When Ga substituting for Hg in Cu2HgI4 in P-42m (1 in 4) is calculated with DFT (r2SCAN), the ΔE_sub is 0.24 eV. We ran DFT-LDA on a mercury dopant on a cadmium site in MgCd₂ZnO₄ in C2/m (substitution level 1/8) (remark: doubtful: it includes the strain energy of another functional's geometry) and found that its ΔE_sub is 1.73 eV. We ran WC on a calcium dopant on a strontium site in Sr₂Au₄Ge₃Sb in C222 (substitution level 1/6) (remark: doubtful: it includes the strain energy of another functional's geometry) and found that its ΔE_sub is 0.40 eV. When a germanium dopant on a gallium site in Sr₃TaGa₂O₉ in P3̄m1 (substitution level 1/4) is calculated with DFT (PBEsol), the ΔE_sub is -1.50 eV. We ran r2SCAN+D3(BJ)-ATM on a chlorine dopant on a bromine site in InSb₂O₄Br in P4/mmm (substitution level 1/4) and found that its ΔE_sub is -0.30 eV. We ran hybrid DFT (HSE06) on Te substituting for As in TaNb5AsP5 in P1 (1 in 4) (remark: doubtful: the cell isn't fully relaxed) and found that its ΔE_sub is 1.50 eV. We ran DFT-LDA on a barium dopant on a strontium site in Sr₂Pt₃Sn in R3̄m (substitution level 1/8) (remark: doubtful: it includes the strain energy of another functional's geometry) and found that its ΔE_sub is 0.46 eV. When Li substituting for In in In2Si2O7 in C2/m (1 in 6) is calculated with vdW-DF2 (remark: doubtful: it includes the strain energy of another functional's geometry), the ΔE_sub is 2.39 eV. We ran hybrid DFT (HSE06) on an aluminum dopant on a zinc site (site 4 of 4) in MgZn₂O₃ in Pm (substitution level 1/16) (remark: doubtful: it includes the strain energy of another functional's geometry) and found that its ΔE_sub is -2.41 eV. We ran DFT (PBEsol) on Er substituting for Y in scheelite-type YVO4 in I41/a (1 in 8) and found that its ΔE_sub is 0.75 eV. We ran DFT (PBEsol) on a chlorine dopant on a selenium site (site 1 of 2) in La₆SnP₂Se₃ in P1̄ (substitution level 1/9) and found that its ΔE_sub is 0.34 eV. We ran DFT (r2SCAN) on an antimony dopant on a selenium site (next to 1 Cu and 2 Sc) in BaScCuSe₃ in P2₁/m (substitution level 1/12) and found that its ΔE_sub is 2.99 eV. When an arsenic dopant on a tin site (4-fold site) in La₂Rh₄GaSn₃ in C222 (substitution level 1/9) is calculated with BEEF-vdW (remark: doubtful: it includes the strain energy of another functional's geometry), the ΔE_sub is -0.77 eV. We ran hybrid DFT (HSE06) on a copper dopant on an iridium site (site 5 of 5) in Nb₅Ir₇ in Pmm2 (substitution level 1/14) and found that its ΔE_sub is 1.17 eV. When a calcium dopant on a potassium site (site 1 of 2) in K₄Ta₃NbO₁₂ in R3̄m (substitution level 1/8) is calculated with vdW-DF2 (remark: doubtful: it includes the strain energy of another functional's geometry), the ΔE_sub is -1.71 eV. We ran DFT-LDA on a mercury dopant on an aluminum site (site 6 of 6) in Al₈As₇Sb in Pmm2 (substitution level 1/16) (remark: doubtful: it includes the strain energy of another functional's geometry) and found that its ΔE_sub is 1.45 eV.